DFT results

Ba1 Cu2 P4 (010) (Fddd) (5.0 Å thick) was studied in r²SCAN, where its mean distance to the nearest neighbour equals 2.370 Å, its distance between the film's outermost nuclei equals 3.861 Å and its shortest distance between two atoms equals 2.222 Å.
Br substituting for Se (site 1 of 2) in LaIr4Se8 (R-3m) (1 in 16) was studied in r²SCAN, where its substitution energy equals -0.56 eV.
ordered Hg₀.₂₅Mg₀.₇₅Te (Pmm2) was studied in HSE06, where its hole mass (harmonic mean over directions) equals 0.538 m_e.
Within r²SCAN+rVV10, K2 Ni1 O2 (110) (I4/mmm) (11.1 Å thick) is found to have an electron affinity of 2.56 eV.
LaAgO (P4/nmm) was studied in MS0, where its calculated band gap equals 0.00 eV.
A neutral Te-site vacancy (V_Te) in ordered Hg₀.₅Cd₀.₅Se₀.₅Te₀.₅ (R3m) (supercell size: 28 atoms) was studied in mBJ, where its calculated widest gap near the Fermi level equals 1.147 eV and its calculated gap between filled and empty levels equals 1.147 eV.
Al1 Bi1 O3 (001) (Pcca) (14.7 Å thick) was studied in LDA (remark: doubtful: it includes the strain energy of another functional's geometry), where its surface energy equals 1.72 J/m2.
Within PBEsol, the (110) surface of Bi2Ge2O7 (C2/m) (5.7 Å film) is found to have a surface energy of 0.68 J/m2.
Within HSE06, Bi2 O6 Sr1 (101̄1) (P6₃/mcm) (8.8 Å thick) is found to have an ionization potential of 8.41 eV.
Ti substituting for Nb (Ti_Nb) in Cl2 Nb1 Se2 (P1̄) (1/6 substitution) was studied in PBEsol+SOC, where its net spin moment of the cell equals 0.997 μB, its largest spin moment on one atom equals 0.401 μB and its largest orbital moment on one atom, in size equals 0.004 μB.
Hf1 Mg1 Sc2 (112̄0) (R3̄m) (11.1 Å thick) was studied in r²SCAN, where its surface energy equals 1.38 J/m2.
H substituting for O (2-fold site) in ZnMoO4 (P2/c) (1 in 16) was studied in BEEF-vdW (remark: doubtful: it includes the strain energy of another functional's geometry), where its substitution energy equals 3.24 eV.
The (010) surface of CdZn2S3 (Cc) (5.9 Å film) was studied in Stillinger-Weber (force field), where its surface energy equals 1.06 J/m2.
Within r²SCAN+rVV10+SOC, RuBiPb (Fdd2) is found to have a density of states within about 0.4 eV of the Fermi level of 0.675 states/eV per atom.
Al4 V5 (I4/mmm) was studied in HISS, where its calculated band gap equals 0.00 eV.
Within HSE06+D3, an ultrathin sheet of Cd2 Cl6 Mg1 (C2/m) (3 ML) is found to have a mean distance to the nearest neighbour of 2.567 Å, a height between the outermost atoms of 14.75 Å and a mean spacing of the layers of 5.920 Å.